Simulation summary

When the Zr_Sc defect in Sc2InAl2N5 in R-3m, No. 166 (doped with 25% zirconium) is calculated with GGA-PBE (remark: doubtful), the net spin magnetization integrated over the cell is 0.225 μ_B and the largest local spin magnetic moment μ_spin is 0.099 μ_B.
When a neutral Li interstitial in hexagonal diamond Si in P63/mmc (36-atom cell, from the pure elements) is calculated with GGA-PBE (remark: doubtful: it includes the strain energy of another functional's geometry), the defect formation enthalpy ΔHf is 0.31 eV.
When WMoB2 in I-4m2, No. 119 is calculated with GGA-PBEsol, the incompressibility is 344 GPa.
We ran GGA-PBE on a 2D sheet of AlBP2 and found that its ionization energy is 5.26 eV.
We ran GGA-PBEsol on the Pt_i^{0} defect in Pt3Ga7 in Im-3m, No. 229 (Pt-rich case, periodic cell with 40 atoms) and found that its defect formation enthalpy ΔHf is 0.53 eV.
We ran vdW-DF-C09 on a 2D sheet of WMoS2Te2 in Cm, No. 8 (thickness 1 layer) and found that its calculated direct band gap is 1.500 eV.
We ran r²SCAN on a 2D sheet of Si2Ge2H (chlorine replacing the outermost hydrogen) and found that its calculated direct band gap is 0.947 eV.
We ran RPBE on the (11-20) surface of AuSbTe2 in R3m (4.1 Å film) and found that its CBM depth below vacuum is 3.76 eV.
When Ga substituting for Nb in a sheet of NbMoSe4 (16.7% Ga) is calculated with SCAN (remark: doubtful), the DOS within ~0.4 eV of EF is 0.392 states/eV per atom.
When a (110) slab of LiMg2Ga in Fm-3m, No. 225 (d_slab = 4.6 Å) is calculated with r²SCAN (remark: doubtful: it includes the strain energy of another functional's geometry), the specific surface energy is 0.67 J m⁻².
We ran GGA-PBE on Sr3CaHg2Sn2 in P-4m2, No. 115 and found that its volume per atom is 32.0 Å³/atom.
When a 2D sheet of Hf3S3TeSe2 is calculated with revTPSS, the CBM depth below vacuum is 4.91 eV.
When NbTaTi2O8 in C2/m is calculated with LDA, the calculated bandgap is 0.00 eV.
We ran HSE06@PBE on GeSiO4 in Pmn2_1, No. 31 and found that its calculated direct band gap is 4.718 eV.
We ran PBE+D3 on a (0001) slab of β-trigermanium tetranitride in P6_3/m, No. 176 (d_slab = 4.7 Å) and found that its ionization energy is 5.93 eV.
When the Th_i^{0} defect in AlB2-type ThAl2 (Al-rich case, periodic cell with 36 atoms) is calculated with GGA-PBEsol, the defect formation enthalpy ΔHf is 5.52 eV.
We ran GGA-PBEsol on the (10-10) surface of RbZnBr3 in P63/mmc (12.7 Å film) and found that its calculated direct band gap is 3.246 eV.
We ran GGA-PBEsol on a (110) film of HgSe (about 9 Å thick) and found that its lattice parameter a is 4.346 angstrom, its lattice parameter b is 6.146 angstrom, its nearest-neighbor distance averaged over all atoms is 2.589 angstrom and its separation of the outermost nuclei along the surface normal is 6.929 angstrom.
We ran GGA-PBE on ScTaN2 in P6_3/mmc, No. 194 and found that its lattice parameter a is 3.076 angstrom and its cell length c is 10.63 angstrom. In the lab, ScTaN2 (P63/mmc) shows a = 3.053, c = 10.569 Å (ScMN2-type (inverse MAX phase), powder X-ray diffraction).
When a sheet of Sn3GeS4Se4 in P3m1 (1 layer) is calculated with LDA (remark: doubtful), the ionization energy is 6.40 eV.
When the Rh_Te^{0} defect in pyrite-type rhodium ditelluride (24 atoms per supercell) is calculated with LDA, the DOS within ~0.4 eV of EF is 0.647 states/eV per atom.
We ran GGA-PBEsol on the C_i^{0} defect in ZrNb3C4 in R-3m, No. 166 (32-atom supercell, elemental reference states) (remark: doubtful: it includes the strain energy of another functional's geometry) and found that its defect formation enthalpy ΔHf is 4.25 eV.
When the (100) surface of CuMnAs in P4/nmm (8.9 Å film) is calculated with MACE-MPA-0 (machine-learned potential) (remark: not the ground state), the specific surface energy is 0.83 J m⁻².
We ran r²SCAN on the (11-20) surface of Al4C2Si in R-3m (5.3 Å film) and found that its DOS within ~0.2 eV of EF is 0.069 states/eV per atom.
When the V_In^{0} defect in CuAu-ordered InGaSb2 in P-4m2, No. 115 (32-atom supercell, elemental reference states) is calculated with LDA (remark: doubtful: it includes the strain energy of another functional's geometry), the defect formation enthalpy ΔHf is 2.41 eV.
We ran PET-OMAD-S (machine-learned potential) on a (010) slab of AlIn5As6 in Cm, No. 8 (d_slab = 6.4 Å) and found that its specific surface energy is 0.56 J m⁻².
When the Hf_Ta^{0} defect in HfTa2C3 in I4/mmm, No. 139 (30 atoms per supercell) is calculated with GGA-PBEsol, the DOS within ~0.4 eV of EF is 0.278 states/eV per atom.
When a (110) slab of niobium iron antimonide half-Heusler (d_slab = 4.2 Å) is calculated with PBEsol+U (remark: doubtful: it includes the strain energy of another functional's geometry), the specific surface energy is 2.04 J m⁻².
We ran PBE+D3(BJ) on a 2D sheet of TiPtSe2Te2 in P3m1, No. 156 (thickness 1 layer) and found that its DOS within ~0.2 eV of EF is 0.395 states/eV per atom.
When the V_Zn^{0} defect (site 1 of 3) in MgHgZn3S5 in Cm, No. 8 (30-atom supercell, elemental reference states) is calculated with GGA-PBE, the defect formation enthalpy ΔHf is 3.86 eV.
We ran GGA-PBEsol on CeSn3 in Pm-3m and found that its DOS within ~0.2 eV of EF is 1.482 states/eV per atom.
We ran SevenNet-0 (machine-learned potential) on a (111) slab of fcc gold (d_slab = 16.5 Å) and found that its specific surface energy is 0.71 J m⁻². In experiments on Au (Fm-3m), the mean surface energy is 1.41 J/m² (at melting point, in vacuum, zero creep).